[HSE06 on r²SCAN+rVV10 geometries] freestanding (100)-oriented Hf0.5Zr0.5O2 thin film 7 cation layers thick, cut from the ferroelectric orthorhombic Pca2_1 phase, P ∥ c, alternating Hf/Zr planes, unpassivated (remark: not checked against measurements; the k-mesh can miss a band edge): depth of the bulk conduction band minimum below the vacuum level of the positive polar face = 2.90 eV, EA (bulk band edge, negative polar face) = 3.15 eV
[r²SCAN+rVV10] a free-standing (112) film of 8 cation layers cut from tetragonal (P42/nmc) HfO2, indexed on a 3.6 × 3.6 × 5.2 Å cell, 2×1 cell, bare (remark: not checked against measurements; it may have no barrier to the lower form; only metastable; the k-mesh can miss a band edge): average bulk-based EA of the two surfaces = 2.08 eV
[r²SCAN+rVV10] a free-standing (010) film of 8 cation layers cut from polar orthorhombic (Pca21) ZrO2, polar axis c, with 2 × (O replaced by 2 F) on each face per 27 Å² cell (remark: not checked against measurements; the k-mesh can miss a band edge): average bulk-based EA of the two surfaces = 3.50 eV